{"compound": "NbMoInC", "space_group": "P-3m1", "method": "r²SCAN", "D_calc [g cm⁻³]": 8.616, "avg. NN distance rNN [Å]": 2.356, "unit-cell parameter a [Å]": 3.149, "cell length c [Å]": 14.17, "Mo-site bond length averaged over the 3 nearest neighbours [Å]": 2.129}
{"compound": "Sr2NiO4", "space_group": "Fd-3m", "method": "M05", "maximum site-projected spin moment [μ_B]": 2.029}
{"compound": "Cs2TaBr6", "space_group": "Fm-3m", "method": "WC", "Poisson's ratio from the Hill-averaged bulk and shear moduli": 0.258, "vL (polycrystal) [km s⁻¹]": 2.140, "polycrystalline shear wave velocity [km s⁻¹]": 1.222, "Debye temperature from elastic constants [K]": 126.1}
{"compound": "Cd2SiGeP3As", "space_group": "P1", "method": "PET-MAD-S 1.6+D3(BJ) (machine-learned potential)", "heat of formation [eV atom⁻¹]": -0.20}
{"compound": "Ti4Se3S", "space_group": "C2", "method": "Hartree-Fock", "cell volume per atom [Å³ per atom]": 23.0}
{"compound": "FeCoNi", "space_group": "Amm2", "method": "SevenNet-l3i5 (machine-learned potential)", "lowest Γ-point phonon frequency excluding acoustic modes (imaginary reported as negative) [cm-1]": 116.7}
{"compound": "Pd3Co", "space_group": "P63/mmc", "experiment": "Pd3Co (phase not stated): ordered moment 2 μB (for Co, neutron diffraction)", "method": "LDA", "electronic density of states near the Fermi level (within about 0.2 eV) [states/eV per atom]": 1.496, "spin polarization near the Fermi level [%]": -72.35, "maximum site-projected spin moment [μ_B]": 2.139}
{"compound": "La3Fe2O7", "space_group": "I4/mmm", "method": "GGA-PBEsol", "remark": "doubtful", "cell volume per atom [Å³ per atom]": 12.1}
{"compound": "C3HBrTe3", "space_group": "P2_1/c", "system": "pressurized to 4 GPa", "method": "HSE06+D3", "computed energy band gap [eV]": 1.14}
{"compound": "Ba2SrLu4O9", "space_group": "R32", "method": "r²SCAN", "cell volume per atom [Å³ per atom]": 16.0}
{"compound": "CaRh2O6", "space_group": "P-31m", "method": "SevenNet-0 (machine-learned potential)", "cell volume per atom [Å³ per atom]": 13.0}
{"compound": "LiCdI3", "space_group": "C2/m", "system": "under uniaxial strain of +1.6% in the [100] direction", "method": "PBEsol+D3(BJ)", "computed energy band gap [eV]": 2.51}